compound	space group	case	functional	remark	result
titanium monoaluminide	P4/mmm	L10 structure, in uniaxial strain normal to (100), lateral lattice held	DFT (r2SCAN)	run without spin, though a magnetic state lies lower at the highest stress; past the first instability in r2SCAN	in-plane normal stress in the [010] direction at the highest stress (tensile positive, compressive negative) 10.6 GPa; tension-positive in-plane direct stress at right angles to [010] at the highest stress reached 11.6 GPa; shortest Ti–Ti bond length at peak stress among bonds present in the unstrained crystal 3.21 Å; largest separation of initially neighboring titanium atoms at the highest stress reached 3.21 Å; shortest Al–Al bond length at peak stress among bonds present in the unstrained crystal 3.21 Å; largest separation of initially neighboring aluminum atoms at the highest stress reached 3.21 Å
scandium trialuminide	Pm-3m	L12 structure, in uniaxial strain normal to (111), lateral lattice held	DFT (r2SCAN)	-	in-plane normal stress in the [1-10] direction at the highest stress (tensile positive, compressive negative) 3.44 GPa; tension-positive in-plane direct stress at right angles to [1-10] at the highest stress reached 3.44 GPa; shortest Al–Al bond length at peak stress among bonds present in the unstrained crystal 2.89 Å; largest separation of initially neighboring aluminum atoms at the highest stress reached 3.24 Å; shortest interatomic distance d(Al–Sc) at the highest stress for pairs that were neighbours before straining 2.89 Å; d_max(Al–Sc) at peak stress over pairs that are neighbors at zero strain 3.24 Å